r2SCAN+rVV10 gives the As2Cl(20-1) surface (C2/m) a VBM depth below vacuum of 5.3 eV.

r2SCAN gives the (010) surface of FeSbO4 (Cmmm) a VBM depth below vacuum of 7.5 eV.

r2SCAN gives the AgHg2AlS4(001) surface (I-42m) a VBM depth below vacuum of 5.8 eV.

r2SCAN gives the LT-Mg2NiH4(111) surface (spin-unpolarized) a VBM depth below vacuum of 3.9 eV.

r2SCAN gives the (0001) surface of CdSb2O6 (P-31m) a VBM depth below vacuum of 7.3 eV.

r2SCAN+rVV10 gives the (0001) surface of AlSbO3 (R-3) a VBM depth below vacuum of 5.4 eV.

r2SCAN gives the (201) surface of HgNb2O6 (C2/m) a VBM depth below vacuum of 7.9 eV.

r2SCAN predicts that the half-Heusler LiMgN(110) surface has a VBM depth below vacuum of 3.4 eV.